DFT results

Q: What does DFT (r2SCAN) give for Ag<sub>4</sub>F<sub>3</sub>H in Pm-3m, No. 221?
A: The E<sub>f</sub> is -0.7 eV atom⁻¹.

Task: estimate the DFT (PBEsol) result for In<sub>3</sub>LaY<sub>2</sub> in P4/mmm, No. 123.
Answer: compression modulus 60 GPa

Q: What does DFT (r2SCAN) give for CoMo<sub>3</sub> in Immm, No. 71 (uniaxially strained by +1% along [001]) (remark: without LO-TO splitting)?
A: The top zone-centre optical mode is 251 cm^-1.

Task: estimate the DFT (PBEsol) result for ScAsO3 in R3m.
Answer: hole effective mass (harmonic mean over directions) 1.806 m_e, Hill shear modulus 30.89 GPa, VRH Young's modulus 83.18 GPa, single-crystal elastic constant C11 181.2 GPa and single-crystal elastic constant C12 105.5 GPa

Task: estimate the PET-OMAD-S (machine-learned potential) result for GaIn<sub>4</sub>N<sub>6</sub>Y in C2/m, No. 12 (remark: without LO-TO splitting).
Answer: top zone-centre optical mode 599 cm^-1

Task: estimate the DFT (LDA) result for As<sub>2</sub>Na<sub>4</sub>Zn in R-3m, No. 166.
Answer: E<sub>f</sub> -0.4 eV atom⁻¹

Task: estimate the G0W0+BSE result for BrCsF<sub>2</sub> in Pnnm, No. 58.
Answer: binding energy E<sub>bind</sub> of the lowest momentum-direct exciton 3.857 eV, energy of the lowest optically active exciton 6.172 eV and refractive index n at 589 nm with electron-hole interaction 1.519

Q: What does DFT (PBEsol) give for CsMgAs in P4/nmm?
A: The lowest optical phonon frequency at Γ (imaginary shown as negative) is 57.36 cm^-1.

Task: estimate the WC result for BGaNSb in P3m1, No. 156 ((0001) in-plane biaxial strain of +3.6%).
Answer: near-Fermi-level density of states (DOS, window half-width ≈ 0.2 eV) 0.149 states/eV per atom

Q: What does rigid-ion Morse (force field) give for normal spinel Mg<sub>2</sub>O<sub>4</sub>Ti in Fd-3m, No. 227?
A: The V/N is 11 A^3/atom.

Q: What does rVV10 give for SSe<sub>5</sub>Zr<sub>3</sub> in P3m1, No. 156 (at 1 gigapascals) (remark: without LO-TO splitting)?
A: The top zone-centre optical mode is 301 cm^-1.

Task: estimate the DFT (r2SCAN) result for Al<sub>5</sub>GaP<sub>6</sub> in P-4m2, No. 115 (at 2 gigapascals).
Answer: unit-cell edge length a 3.842 Å, lattice constant c 16.27 Å, D<sub>calc</sub> 2.699 g/cm^3, mean distance to the closest neighbouring atom 2.351 Å, shortest Al–neighbor distance in the first coordination shell 2.349 Å and maximum first-shell Al–neighbour separation r<sub>max</sub> 2.353 Å

Q: What does LDA+SOC give for Co<sub>4</sub>Ni<sub>5</sub> in I4/mmm, No. 139?
A: The near-Fermi-level density of states (DOS, window half-width ≈ 0.2 eV) is 1.063 states/eV per atom, the maximum site-projected spin moment is 1.577 μ_B and the maximum absolute m<sub>orb</sub> over all atomic sites is 0.066 μ_B.

Task: estimate the TASK result for RbKCdS2 in I-4m2.
Answer: average electron effective mass 0.40 m_e

Task: estimate the MS2 result for ordered In<sub>0.25</sub>Al<sub>0.75</sub>As in I-42m, No. 121.
Answer: calculated band gap E<sub>g</sub> 1.8 eV

Task: estimate the DFT (r2SCAN) result for ScTi in P-6m2, No. 187 (m/n superlattice, m = 3, n = 3) (remark: doubtful).
Answer: Drude plasma energy ħω_p averaged over directions 2.732 eV, in-plane Drude plasma frequency 2.930 eV, intraband plasma frequency ω<sub>p</sub> (E ∥ c) 2.286 eV, ρ<sub>0λ</sub> averaged over transport directions 18.71 10⁻¹⁶ Ω m², basal-plane resistivity scaling figure of merit (ρ<sub>0λ</sub>) 16.68 10⁻¹⁶ Ω m² and product of resistivity and electron mean free path along the c direction 24.77 10⁻¹⁶ Ω m²